According to HSE06, a scandium-on-yttrium substitution in Y3Rh9Sn3Si2 (space group P-62m, hexagonal) (1 out of 6) has a substitution energy E_sub of 0.17 eV.